Sb2SeO6 (space group Ccce) by TASK → absorption edge at α = 10 μm⁻¹ 3.526 eV, reflectance (589 nm) 16.58 %, 589 nm refractive index 2.374, optical constant k at λ = 589 nm 0.000, 193 nm refractive index 2.529, optical constant k at λ = 193 nm 1.403
Ba2Bi2O5 (space group P2_1/c) by HLE17 → absorption edge at α = 10 μm⁻¹ 3.589 eV, reflectance (589 nm) 14.78 %, 589 nm refractive index 2.249, optical constant k at λ = 589 nm 0.000, 193 nm refractive index 1.897, optical constant k at λ = 193 nm 1.285
Bi2S3 (space group P2_1/m), at the lattice parameters of Bi2Se3 by PBEsol0 → absorption edge at α = 10 μm⁻¹ 3.060 eV, reflectance (589 nm) 27.26 %, 589 nm refractive index 3.185, optical constant k at λ = 589 nm 0.000, 193 nm refractive index 0.974, optical constant k at λ = 193 nm 2.132
2H-Se2W, shear strain of +1.12% between the [1-100] and [11-20] directions by mTASK → absorption edge at α = 10 μm⁻¹ 1.856 eV, reflectance (589 nm) 33.37 %, 589 nm refractive index 3.656, optical constant k at λ = 589 nm 0.518, 193 nm refractive index 2.418, optical constant k at λ = 193 nm 2.320; vs experiment: unstrained Se2W (P63/mmc): refractive index 4.5
O2Se (space group Pmc2_1), biaxially strained by +0.75% in the (100) plane by r2SCAN+D4 → absorption edge at α = 10 μm⁻¹ 4.601 eV, reflectance (589 nm) 12.08 %, 589 nm refractive index 2.066, optical constant k at λ = 589 nm 0.000, 193 nm refractive index 2.156, optical constant k at λ = 193 nm 1.235; vs experiment: unstrained O2Se (P42/mbc): refractive index 1.76 (at 589 nm)
Cl5InMg (space group Immm) by r2SCAN → absorption edge at α = 10 μm⁻¹ 3.550 eV, reflectance (589 nm) 9.496 %, 589 nm refractive index 1.891, optical constant k at λ = 589 nm 0.000, 193 nm refractive index 2.102, optical constant k at λ = 193 nm 0.847
AlBaCuS3 (space group Cmcm) by HSE06 → absorption edge at α = 10 μm⁻¹ 3.221 eV, reflectance (589 nm) 21.64 %, 589 nm refractive index 2.738, optical constant k at λ = 589 nm 0.048, 193 nm refractive index 2.739, optical constant k at λ = 193 nm 1.413
Al4As6BIn (space group Cm) by r2SCAN+rVV10 → absorption edge at α = 10 μm⁻¹ 2.541 eV, reflectance (589 nm) 31.80 %, 589 nm refractive index 3.577, optical constant k at λ = 589 nm 0.174, 193 nm refractive index 1.356, optical constant k at λ = 193 nm 2.756